Computed values

tris(N,N'-diisopropylformamidinato)indium adsorbed on α-cristobalite SiO2(101) with 4.9 single silanols per nm² (molecularly adsorbed at 0.61 per nm²) was studied in r2SCAN+rVV10, where its shortest hydrogen bond (O-H···N, from the surface's H to the acceptor) equals 1.71 Å, its largest change in In-N bond length on adsorption equals 0.052 Å and its largest change in C-N bond length on adsorption equals 0.025 Å.

Within HISS + transition-state theory with r2SCAN prefactors, oxygen vacancy in amorphous InGaZnO₄ (mean across samples) (remark: a learned potential made the glass; not checked against measurements) is found to have a log10 of the defect's diffusivity in cm²/s (at 100 °C, Fermi level at the conduction band minimum, with trapping at charge 0) of -24.6, a log10 of the defect's diffusivity in cm²/s (at 200 °C, Fermi level at the conduction band minimum, with trapping at charge 0) of -19.6, a log10 of the defect's diffusivity in cm²/s (at 300 °C, Fermi level at the conduction band minimum, with trapping at charge 0) of -16.4 and a log10 of the defect's diffusivity in cm²/s (at 400 °C, Fermi level at the conduction band minimum, with trapping at charge 0) of -14.1.

Within transition-state theory on HSE06-D3(BJ)//r2SCAN+rVV10, the reaction O-[C3H9Si]* + Hf(NMe2)4 → O-Hf(NMe2)3* + [C3H9Si]NMe2 (Hf(NMe2)4 = tetrakis(dimethylamido)hafnium) at a full inhibitor layer of hexamethyldisilazane (bound by SiMe3(NHSiMe3) + H* → SiC3H9* + SiC3H11N; 2.5 per nm²), less one molecule per cell, on amorphous HfO2 with 6.7 OH per nm² (1.19 nm² cell, gas at 10 Pa) (remark: not checked against measurements; from a constrained structure, not a true saddle; one patch of a glass that a learned potential made; other bonds change too; with estimated vibrations) is found to have a log10 of the net rate per site in s⁻¹, ignoring competing reactions (150 °C) of -7.7, a log10 of the net rate per site in s⁻¹, ignoring competing reactions (250 °C) of -7.7 and a log10 of the net rate per site in s⁻¹, ignoring competing reactions (350 °C) of -7.7.